Computed values

crystal; symmetry; case; method; result
V2Au; C2/m, No. 12; -2.4% axial strain along [001] at fixed cross-section; GGA-PBEsol; lowest optical-branch frequency at the BZ center (negative for an imaginary mode) 104.7 1/cm
NiAl3; Cmcm, No. 63; -; vdW-DF-cx; cell volume per atom 14.7 A^3/atom
MgS2; Pa-3, No. 205; -2% (001) biaxial strain; r2SCAN meta-GGA; cell volume per atom 18.4 A^3/atom
ordered Ga0.5Al0.5N; Pmmn, No. 59; shear strain of +3% between the [010] and [001] directions; r2SCAN meta-GGA; "strain-induced change in total energy 6.899 meV per atom; shear component of the stress tensor 8.331 GPa"
LiYPdSi; F-43m; -; PBEsol on HSE06 bands+SOC; "spherically averaged electron mobility μ_n (300 K) 87.73 cm² V⁻¹ s⁻¹; directionally averaged hole mobility at room temperature 278.2 cm² V⁻¹ s⁻¹"
Sr3BrCl5; Amm2, No. 38; -; r2SCAN meta-GGA; "lowest optical-branch frequency at the BZ center (negative for an imaginary mode) 44.86 1/cm; orientationally averaged electronic relative permittivity ε_r,∞ 3.041; mean long-wavelength refractive index 1.744"
HfSnS2Te2; P3m1, No. 156; -; rVV10; lowest optical-branch frequency at the BZ center (negative for an imaginary mode) 19.13 1/cm
AuSnIn2; Pm, No. 6; -; GGA-PBEsol; "DOS within ~0.2 eV of E_F 0.376 states/eV per atom; avg. Fermi velocity v_F 9.009 10⁵ m/s; G_H 12.86 GPa; Young's modulus E in the Hill approximation 36.01 GPa; intraband plasma frequency ω_p (isotropic average) 6.706 eV; product of resistivity and electron mean free path, averaged over directions 12.17 10⁻¹⁶ Ω m²"
Sr2LuPO6; Fm-3m, No. 225; R-3 before relaxation; DFT-LDA; cell volume per atom 11.4 A^3/atom
scheelite HfGeO4; -; -1.2% (001) biaxial strain; r2SCAN meta-GGA; "lowest optical-branch frequency at the BZ center (negative for an imaginary mode) 145.1 1/cm; orientationally averaged electronic relative permittivity ε_r,∞ 4.311; mean long-wavelength refractive index 2.076; optical anisotropy Δn (n_e − n_o) -0.049"
In2GeTe; I-42d; -; GW (G0W0 from HSE06); calculated E_gap 0.56 eV
LaEuPo2; P4/mmm; -; GGA-PBEsol; "electron spin polarization in an energy window around E_F 49.80 %; highest zone-center phonon frequency of the computed cell 132.4 1/cm; largest local spin magnetic moment μ_spin 6.885 μB"
NaK2I3; I4/mmm, No. 139; -; r2SCAN meta-GGA; "theoretical density 3.236 g/cm3; mean nearest-neighbour (NN) spacing 3.360 Å; a 4.903 Å; length of lattice vector c 20.57 Å; ⟨d⟩ from the I site to its 6 NNs 3.456 Å"
Y2Pt3RhAl2; P3m1, No. 156; -; PET-OMat-S (machine-learned potential); lowest optical-branch frequency at the BZ center (negative for an imaginary mode) 61.34 1/cm
MnNiO2; Cmmm, No. 65; under an applied pressure of 12 GPa; SevenNet-0 (machine-learned potential); lowest optical-branch frequency at the BZ center (negative for an imaginary mode) -114.6 1/cm
AlTe; P63/mmc, No. 194; -; r2SCAN+D3(BJ); ΔE_f -0.18 eV atom⁻¹
KAgZrF6; P312, No. 149; under an applied pressure of 20 GPa; DFT-LDA; "orientationally averaged electronic relative permittivity ε_r,∞ 2.868; mean long-wavelength refractive index 1.694; optical anisotropy Δn (n_e − n_o) -0.109"
In4AsP2Te; Cmmm, No. 65; -; DFT-LDA; calculated E_gap 0.00 eV
TiFeIrGa; F-43m, No. 216; -; r2SCAN meta-GGA; "a 5.956 Å; theoretical density 11.50 g/cm3; mean nearest-neighbour (NN) spacing 2.579 Å; avg. distance from Ga to its 8 NNs 2.579 Å"
HfVCSi; Pmn21, No. 31; -; GGA-PBEsol; B_0 146 GPa
BaPt2As; I-42d; -1% uniaxial strain along [110]; r2SCAN+SOC; "strain-induced change in total energy 0.302 meV per atom; uniaxial stress σ (positive in tension) -0.354 GPa"
LuScSi2O7; C2, No. 5; -; MGGAC; CBM effective mass 1.99 m₀
Nb2AgC; P63/mmc; -; GGA-PBEsol; ΔE_f -0.29 eV atom⁻¹
ordered Ge0.5Si0.5C; P-6m2, No. 187; -; rev-vdW-DF2; "lowest optical-branch frequency at the BZ center (negative for an imaginary mode) 46.45 1/cm; lattice thermal conductivity (κ_xx + κ_yy + κ_zz)/3 at room temperature 49.97 W/mK; lattice contribution to the thermal conductivity normal to the c axis at room temperature 73.87 W/mK; κ_L,c(300 K) 2.158 W/mK; direction-averaged lattice contribution to the thermal conductivity at room temperature with every element isotopically pure 52.55 W/mK"